Crystal	System	Functional	Remark	Result
LaAlO$_3$ (amorphous)	reaction Al-O + NH3 → Al-NH2 + H-O of one molecule with one Al-O bond, at a 1.79 Å Al–O bond taken as representative, attacked Al coordinated to 4 O, leaving O to 2 Al and 1 La at angles of 93° and 126° to the bond, IS with the molecule adjacent	r2SCAN+rVV10	a learned potential made the glass; other bonds change too	Bader charge of the attacked Al 2.47 e; Bader charge of the leaving O -1.63 e; Bader charge of the molecule's N -1.46 e; Bader charge of the transferred H 0.53 e
amorphous Al3O3N	reaction Al-O + HBr → Al-Br + H-O of one molecule with one Al-O bond, at one 1.74 Å bond picked for a low transition state, with the attacked Al bonded to 2 O and 2 N, and the leaving O to 3 Al at angles of 90° and 124° to the bond, in the product	r2SCAN+rVV10	a learned potential made the glass; other bonds change too; the molecule falls apart with no barrier; the attacked bond doesn't fully break	Bader charge of the attacked Al 2.45 e; Bader charge of the leaving O -1.54 e; Bader charge of the molecule's Br -0.80 e; Bader charge of the transferred H 0.66 e